1. ZrNiGe (zirconium nickel germanide) [Pnma, No. 62], (010) face, 5.8 Å thick film: r²SCAN+rVV10 surface formation energy 2.48 J m⁻²
2. InAl$_3$As$_2$Sb$_2$ [Cm, No. 8], substitutional Ga on the In site, 1 out of 4: HSE06 hybrid DFT (remark: doubtful: it includes the strain energy of another functional's geometry) energy of substitution -0.18 eV
3. AlGaGe$_2$O$_7$ [Cc, No. 9]: r2SCAN meta-GGA theoretical bandgap 3.86 eV
4. Mn3FeB4 [Pm], Cr substituting for Fe, 1 in 4: HSE06 hybrid DFT electronic DOS in a window of about ±0.4 eV centered on the Fermi energy 0.221 states/eV per atom, spin polarization around the Fermi energy 2.56 %, total spin magnetic moment of the cell 36.16 Bohr magnetons, largest on-site spin moment 2.773 Bohr magnetons
5. Ru3Co3Ni2Al4 [P2/m], (100) surface, 12.1 Å film: HISS theoretical bandgap 0.00 eV
6. ZrCo$_2$P$_2$ (zirconium cobalt phosphide) [P$\bar{3}$m1, No. 164]: DFT (PBEsol) bulk modulus B$_0$ 192 GPa
7. PbClI [P3m1, No. 156], two-dimensional crystal, number of layers: 2: HSE06+BSE ground-state direct-exciton binding energy 0.553 eV, E$_{opt}$ (first bright exciton) 3.200 eV
8. Ir$_2$Ni$_5$Pt$_7$Ag$_2$ intermetallic [I$\bar{4}$2m, No. 121]: DFT (PBEsol) mean atomic volume 13.7 Å^3/atom
9. reidite (ZrSiO$_4$), substitutional C on the O site, 1 out of 16: DFT (PBEsol) total spin magnetic moment of the cell 2 Bohr magnetons, largest on-site spin moment 0.864 Bohr magnetons
10. RhPt2Zn [R-3m], (11-20) surface, 9.6 Å film: vdW-DF-cx (remark: doubtful) workfunction 4.51 eV
11. Ga$_2$Se$_2$Te [I4$_1$md, No. 109], substitutional Ge on the Ga site, 1 out of 16: DD-RSH-CAM theoretical highest occupied to lowest unoccupied eigenvalue gap 1.071 eV, total spin magnetic moment of the cell 1 Bohr magnetons, largest on-site spin moment 0.289 Bohr magnetons
12. Nb7Mn6 [R-3m], (10-11) surface, 12.6 Å film: r2SCAN meta-GGA nearest-neighbor distance averaged over all atoms 2.596 angstrom, slab thickness d between the centres of the outermost atoms 12.62 angstrom, shortest interatomic distance d$_{min}$ 2.470 angstrom
13. In$_3$GaAsSb$_3$ [R3m, No. 160], (11$\bar{2}$0) face, 6.7 Å thick film: SevenNet-l3i5 (machine-learned potential) surface formation energy 0.33 J m⁻²
14. PtNb$_2$S$_4$Se$_2$ [C2/m, No. 12], neutral missing Nb atom, periodic cell with 27 atoms: rVV10 electronic DOS in a window of about ±0.4 eV centered on the Fermi energy 0.274 states/eV per atom
15. SrTi$_4$O$_8$ (strontium titanium oxide) [R$\bar{3}$m, No. 166], substitutional Mn on the Ti site (site 1 of 2), 1 out of 8: r2SCAN meta-GGA lattice parameter a 5.973 angstrom, c-axis length 17.97 angstrom, average distance from the dopant site to its 6 nearest neighbors 2.126 angstrom, change in average atomic volume 2.284 %
16. HfPo [P6$_3$/mmc, No. 194]: TASK (remark: doubtful) average v$_F$ 4.181 10⁵ m/s
17. Ti4CrGe3 [I4/mcm]: r2SCAN meta-GGA lowest zone-centre optic mode frequency (negative when imaginary) 102.2 cm^-1
18. BaPt$_2$P (barium platinum phosphide) [Fddd, No. 70]: OFR2 electronic DOS in a window of about ±0.4 eV centered on the Fermi energy 0.360 states/eV per atom
19. Sb$_2$CrS$_6$ [P$\bar{1}$, No. 2], substitutional Se on the S site (next to 1 Cr and 2 Sb), 1 out of 24: rVV10 energy of substitution 0.34 eV
20. SrMgCu2 [P63/mmc], neutral Sr vacancy, 32-atom cell: r²SCAN+SOC electronic DOS in a window of about ±0.4 eV centered on the Fermi energy 0.444 states/eV per atom
21. TiIr$_2$RhAl$_4$ intermetallic [R$\bar{3}$m, No. 166]: PBEsol+DMFT (remark: not the ground state) theoretical bandgap 0.00 eV
22. IrRh$_5$Sn$_8$ intermetallic [P$\bar{1}$, No. 2]: HSE06 hybrid DFT formation energy per atom -0.52 eV per atom
23. chalcopyrite AgAlSe$_2$, substitutional Zr on the Al site, 1 out of 10: HSE06 hybrid DFT energy of substitution 0.20 eV
24. WMo$_3$S$_6$Se$_2$ [Imm2, No. 44]: r²SCAN+D3(BJ) lattice parameter a 3.203 angstrom, b 25.11 angstrom, c-axis length 5.541 angstrom